SrMgNI (space group P-3m1) | PET-MAD-S 1.6 (machine-learned potential) | lowest optical phonon at the zone centre (negative if imaginary) 47.48 cm⁻¹
ordered CdS0.2Te0.8 (space group R3m), +1.6% [1-100] uniaxial strain | r2SCAN | lowest optical phonon at the zone centre (negative if imaginary) 21.09 cm⁻¹